Calculated properties

Compound; Symmetry; Case; Functional; Result
orthorhombic MoNb2TaS8; Pmm2; neutral Nb_i defect, periodic cell with 24 atoms; OFR2; density of electronic states g(E) within roughly 0.4 eV on either side of the Fermi level 0.235 states/eV per atom
orthorhombic Al2MoTi3; Cmmm; -; PET-OMat-S (machine-learned potential); ΔEf -0.4 eV atom⁻¹